Computed values

crystal  space group  functional  formation energy [eV per atom]
RbY2InS4  P-6m2  PBEsol+SOC  -1.7
CsC2O2  C2/m  DFT-LDA  -1.2